{"compound": "Hf2TiRu3Fe3Si3", "space_group": "Imm2", "method": "SevenNet-0 (machine-learned potential)", "shear modulus (Hill average) [GPa]": 43.46, "Young's modulus (Hill average) [GPa]": 121.7, "Poisson's ratio (Hill average)": 0.400, "longitudinal speed of sound in a polycrystal [km/s]": 5.143, "transverse speed of sound in a polycrystal [km/s]": 2.101, "elastic Debye temperature [K]": 297.5}
{"compound": "monoclinic Zn5BeSSe5", "space_group": "Pm, #6", "system": "at p = 1.5 GPa", "method": "PBEsol", "volume [Å³ per atom]": 20.4}
{"compound": "orthorhombic AlNiPtCo2Si", "space_group": "I2_12_12_1, #24", "system": "under biaxial strain of -1.5% in the (100) plane", "method": "PET-OMAD-S (machine-learned potential)", "energy relative to the unstrained cell [meV/atom]": 4.604, "mean in-plane stress, positive in tension [GPa]": -3.752}
{"compound": "tetragonal CdCaCs2Sb2", "space_group": "P-4m2, #115", "method": "PBEsol", "elastic Debye temperature [K]": 147.5}
{"compound": "monoclinic AlSc2N3", "space_group": "C2/m, #12", "method": "PET-OMAD-S (machine-learned potential)", "shear modulus (Hill average) [GPa]": 159.4, "Young's modulus (Hill average) [GPa]": 382.0, "Poisson's ratio (Hill average)": 0.198, "longitudinal speed of sound in a polycrystal [km/s]": 9.940, "transverse speed of sound in a polycrystal [km/s]": 6.099, "elastic Debye temperature [K]": 922.3}
{"compound": "KLiMgTe2", "space_group": "P3m1", "method": "PBEsol", "computed band gap [eV]": 1.79}
{"compound": "monoclinic AuRbSeS2", "space_group": "C2/c, #15", "method": "r2SCAN+D3(BJ)-ATM", "mean electron effective mass [electron masses]": 0.61}
{"compound": "Hf3ZrGe4", "space_group": "Cm", "method": "PET-OMAD-S (machine-learned potential)", "formation energy [eV per atom]": -0.77}
{"compound": "Hf2ZrSnS8", "space_group": "C2/m", "method": "r2SCAN", "remark": "doubtful: the gap is so narrow that the bands may be inverted", "hole mass (harmonic mean over directions) [m_e]": 0.819}
{"compound": "trigonal Cd5HgS3Se3", "space_group": "P3m1, #156", "method": "r2SCAN", "lowest optical phonon at the zone centre (negative if imaginary) [cm⁻¹]": 19.14}
{"compound": "BaCaAg2Te2F2", "space_group": "P4mm", "system": "at 1 GPa", "method": "r2SCAN", "computed band gap [eV]": 1.89}
{"compound": "triclinic Cd2SiSeS3", "space_group": "P1, #1", "method": "HSE06", "remark": "doubtful", "hole mass (harmonic mean over directions) [m_e]": 0.751}